First-principles data

At the HSE level, a nanosheet of Br1 Ge1 I1 (remark: doubtful) shows an ionization potential (IP) of 6.9 eV. According to LDA, a sheet of PbBi2Te4 (two layers, parallel, Te over a deeper Te) has an ionization potential (IP) of 5.3 eV. At the PBE+D3(BJ) level, a sheet of Sb2Se2Te (remark: doubtful) shows an ionization potential (IP) of 4.9 eV. At the HSE level, a nanosheet of Se1 Te1 W1 (two layers, parallel, Te over a hollow) (remark: doubtful) shows an ionization potential (IP) of 5.7 eV.